HSE06-D3(BJ)//r2SCAN+rVV10 predicts that the reaction Zr(NEtMe)4 → Zr(NEtMe)3* + NEtMe* (dissociative adsorption) on bare α-Al2O3(0001) (simulation box cross-sectional area: 1.37 nm2) (remark: r2SCAN+rVV10 missed its lab check on barriers) has an activation barrier (from the adsorbed state) of 0.75 eV, a transition-state energy (relative to the separated reactants) of -6.07 eV and a reverse barrier of 0.08 eV.
HSE06-D3(BJ)//r2SCAN+rVV10 with a ωB97M-V cluster correction predicts that the etch step (*Si)GeF3 + HF(g) + H2O(g) → *SiH + GeF4(g) + H2O(g) (HF breaking the last Ge-Si back bond, with H2O as the proton's relay; once the site has reacted with 2 HF) on Si0.5Ge0.5(100)-(2×1), with one H on each dimer atom (at the Ge that starts bonded to F at 1.73, F at 1.75, F at 1.75 and Si at 2.39 Å, whose 2.39 Å bond breaks, 1.22 nm² cell) (remark: r2SCAN+rVV10 missed its lab check on barriers; a lower path may exist; one random arrangement of the alloy) has an activation barrier (from the adsorbed state) of 2.70 eV and a transition-state energy (relative to the separated reactants) of 1.82 eV.
HSE06-D3(BJ)//r2SCAN+rVV10 with a ωB97M-V cluster correction predicts that the reaction O-WF5* + AlMe3 → O-WMeF4* + AlMe2F (ligand swap with a co-reactant; following O-H* + WF6 → O-WF5* + HF; the grafted W is bonded to one O of the surface) on α-cristobalite SiO2(101) terminated by 4.9 non-geminal single silanol groups per nm² (slab model with a 1.63 nm² lateral cell) (remark: not checked against measurements; a higher saddle may lie on the way; a lower path may exist) has an activation barrier (from the adsorbed state) of 1.02 eV, a transition-state energy (relative to the separated reactants) of -0.07 eV and a reverse barrier (from the adsorbed products) of 0.64 eV.
rev-vdW-DF2//r2SCAN+rVV10 gives the etch step (*Ge)2GeF2 + HF(g) + H2O(g) → (*Ge)GeF3 + *GeH + H2O(g) (HF breaking the Ge-Ge back bond, with H2O as the proton's relay; once the site has reacted with 1 HF) on Ge(111), with one H on each top Ge atom (1.25 nm² cell) (remark: r2SCAN+rVV10 missed its lab check on barriers; a lower path may exist) an activation barrier (from the adsorbed state) of 1.84 eV, a transition-state energy (relative to the separated reactants) of 0.91 eV and a reverse barrier (from the adsorbed products) of 1.11 eV.